Computed values

electron-attachment-induced cleavage of vapor-phase TiHF2 into neutral TiF2 and the atomic hydrogen anion
functional: B2GP-PLYP-D3(BJ)//ωB97X-D3(BJ)
remark: not checked against measurements
thermodynamic threshold energy at 0 K: 2.17 eV

process e⁻ + GeCl2(OH)2 → GeCl2(OH) + OH⁻ (dissociative attachment, gas phase)
functional: PBE0-D3(BJ)//ωB97X-D3(BJ)
remark: not checked against measurements
thermodynamic threshold energy at 0 K: 2.50 eV

Br⁻ + SiO⁺ ion-pair channel of gas-phase SiOBr under electron impact
functional: CCSD(T)//ωB97X-D3(BJ)
remark: not checked against measurements
thermodynamic threshold energy at 0 K: 9.40 eV

gas-phase ion-pair formation e⁻ + AlMe(SiH3) → AlMe⁺ + SiH3⁻ + e⁻
functional: r2SCAN-D4//ωB97X-D3(BJ)
remark: not checked against measurements
thermodynamic threshold energy at 0 K: 7.91 eV

gas-phase dissociative electron attachment e⁻ + GeMe3(acac) → GeMe3⁻ + acac, acac: acetylacetonato
functional: B2GP-PLYP-D3(BJ)//ωB97X-D3(BJ)
remark: not checked against measurements
thermodynamic threshold energy at 0 K: 2.33 eV

electron-impact fragmentation of MoCl2(CO)3 gas into the anion MoCl2(CO)2⁻ and the cation CO⁺
functional: B2GP-PLYP-D3(BJ)//ωB97X-D3(BJ)
remark: not checked against measurements; a ground state's spin is unsure
thermodynamic threshold energy at 0 K: 12.08 eV

gas-phase ion-pair formation e⁻ + Si(OH)(OtBu) → Si(OtBu)⁺ + OH⁻ + e⁻
functional: CCSD(T)//ωB97X-D3(BJ)
remark: not checked against measurements
thermodynamic threshold energy at 0 K: 9.41 eV

the gas-phase dissociative ionization e⁻ + Mo(C6H6)(CO)2 → Mo(CO)2⁺ + C6H6 + 2 e⁻
functional: r2SCAN-D4//ωB97X-D3(BJ)
remark: not checked against measurements
thermodynamic threshold energy at 0 K: 10.16 eV

formation of a rearranged Si(CF3)⁺ ion via e⁻ + Si(CF3)Cl → Si(CF3)⁺ + Cl + 2e⁻ in the gas phase
functional: PBE0-D3(BJ)//ωB97X-D3(BJ)
remark: not checked against measurements
thermodynamic threshold energy at 0 K: 11.22 eV

the gas-phase dissociative electron attachment e⁻ + IrI → Ir⁻ + I
functional: PBE0-D3(BJ)//ωB97X-D3(BJ)
remark: not checked against measurements
thermodynamic threshold energy at 0 K: 1.19 eV

gas-phase dissociative electron attachment e⁻ + Se(iPr) → Se⁻ + iPr
functional: ωB97M-V//ωB97X-D3(BJ)
remark: not checked against measurements
thermodynamic threshold energy at 0 K: 0.55 eV

Cl⁻ + InCl(OSiH3)⁺ ion-pair channel of gas-phase InCl2(OSiH3) under electron impact
functional: PBE0-D3(BJ)//ωB97X-D3(BJ)
remark: not checked against measurements
thermodynamic threshold energy at 0 K: 8.01 eV

gas-phase dissociative electron attachment e⁻ + Ga(MeCp)Me → Ga(MeCp) + CH3⁻
functional: ωB97M-V//ωB97X-D3(BJ)
remark: not checked against measurements
thermodynamic threshold energy at 0 K: 0.23 eV

the gas-phase dissociative electron attachment e⁻ + InCl2I → InClI⁻ + Cl
functional: r2SCAN-D4//ωB97X-D3(BJ)
remark: not checked against measurements
thermodynamic threshold energy at 0 K: 0.39 eV

the gas-phase dissociative ionization e⁻ + MoCl2(NMe2) → MoCl(NMe2)⁺ + Cl + 2 e⁻
functional: ωB97M-V//ωB97X-D3(BJ)
remark: not checked against measurements
thermodynamic threshold energy at 0 K: 11.24 eV

gas-phase dissociative ionization e⁻ + Mo(NtBu)2(NMe2)2 → Mo(NtBu)(NMe2)2 + NtBu⁺ (rearranged) + 2 e⁻
functional: PBE0-D3(BJ)//ωB97X-D3(BJ)
remark: not checked against measurements; a ground state's spin is unsure
thermodynamic threshold energy at 0 K: 10.81 eV

gas-phase dissociative electron attachment e⁻ + Mn(iPr-amd) → Mn + iPr-amd⁻, iPr-amd: N,N'-diisopropylacetamidinato
functional: r2SCAN-D4//ωB97X-D3(BJ)
remark: not checked against measurements
thermodynamic threshold energy at 0 K: 1.36 eV

the gas-phase dissociative ionization e⁻ + GeEt2Cl2 → GeEtCl2 + C2H5⁺ + 2 e⁻
functional: r2SCAN-D4//ωB97X-D3(BJ)
remark: not checked against measurements
thermodynamic threshold energy at 0 K: 11.18 eV

the gas-phase dissociative electron attachment e⁻ + RuClBr2 → RuClBr + Br⁻
functional: B2GP-PLYP-D3(BJ)//ωB97X-D3(BJ)
remark: not checked against measurements
thermodynamic threshold energy at 0 K: -1.18 eV

appearance of H⁺ from gaseous GeHCl under electron impact (co-products: GeCl + 2 e⁻)
functional: B2GP-PLYP-D3(BJ)//ωB97X-D3(BJ)
remark: not checked against measurements
thermodynamic threshold energy at 0 K: 16.28 eV

the gas-phase dissociative electron attachment e⁻ + HfCl(OMe)3 → Hf(OMe)3 + Cl⁻
functional: r2SCAN-D4//ωB97X-D3(BJ)
remark: not checked against measurements
thermodynamic threshold energy at 0 K: 1.81 eV

process e⁻ + CF3OCF3 → CF3O + CF3⁻ (dissociative attachment, gas phase), parent molecule: bis(trifluoromethyl) ether
functional: PBE0-D3(BJ)//ωB97X-D3(BJ)
remark: not checked against measurements
thermodynamic threshold energy at 0 K: 2.81 eV

gas-phase dissociative electron attachment e⁻ + AlMe2Cl → AlMeCl⁻ + CH3
functional: CCSD(T)//ωB97X-D3(BJ)
remark: not checked against measurements
thermodynamic threshold energy at 0 K: 1.96 eV

gas-phase dissociative ionization e⁻ + HfCl(NMe2)3 → HfCl(NMe2)2⁺ + NMe2 + 2 e⁻
functional: B2GP-PLYP-D3(BJ)//ωB97X-D3(BJ)
remark: not checked against measurements
thermodynamic threshold energy at 0 K: 10.21 eV

gas-phase ion-pair formation e⁻ + MoO(OMe) → MoO⁻ + OCH3⁺ (rearranged) + e⁻
functional: B2GP-PLYP-D3(BJ)//ωB97X-D3(BJ)
remark: not checked against measurements; a ground state's spin is unsure
thermodynamic threshold energy at 0 K: 10.76 eV

the gas-phase dissociative ionization e⁻ + TaOF3 → TaOF2⁺ + F + 2 e⁻
functional: B2GP-PLYP-D3(BJ)//ωB97X-D3(BJ)
remark: not checked against measurements
thermodynamic threshold energy at 0 K: 15.47 eV

the gas-phase dissociative ionization e⁻ + Ta(GeH3)Cl4 → Ta(GeH3)Cl3⁺ + Cl + 2 e⁻
functional: PBE0-D3(BJ)//ωB97X-D3(BJ)
remark: not checked against measurements
thermodynamic threshold energy at 0 K: 10.96 eV

gas-phase dissociative ionization e⁻ + AlCl(OtBu) → Al(OtBu)⁺ + Cl + 2 e⁻
functional: r2SCAN-D4//ωB97X-D3(BJ)
remark: not checked against measurements
thermodynamic threshold energy at 0 K: 11.53 eV

gas-phase dissociative ionization e⁻ + GaMe(NHtBu) → GaMe⁺ + NHtBu + 2 e⁻
functional: ωB97M-V//ωB97X-D3(BJ)
remark: not checked against measurements
thermodynamic threshold energy at 0 K: 9.61 eV

gas-phase dissociative electron attachment e⁻ + AlH2(OMe) → AlH2 + OCH3⁻
functional: PBE0-D3(BJ)//ωB97X-D3(BJ)
remark: not checked against measurements
thermodynamic threshold energy at 0 K: 3.26 eV

gas-phase dissociative electron attachment e⁻ + InH(OEt) → In(OEt) + H⁻
functional: B2GP-PLYP-D3(BJ)//ωB97X-D3(BJ)
remark: not checked against measurements
thermodynamic threshold energy at 0 K: 0.23 eV

electron-induced dipolar dissociation of gaseous OsOF4 into OsF4⁻ and O⁺
functional: PBE0-D3(BJ)//ωB97X-D3(BJ)
remark: not checked against measurements
thermodynamic threshold energy at 0 K: 14.60 eV